Calculated properties

Task: estimate the r²SCAN+rVV10 result for C8H7BrO (space group Cc).
Answer: conduction-band effective mass at 25° from [10−1] 12 m0, conduction-band effective mass at 30° from [101] 23 m0 and me*[010] 43 m0

Q: What does r²SCAN+U give for Cs2LiCrO4 (space group Cc)?
A: The electron effective mass at 2° from the a axis is 8.2 m0.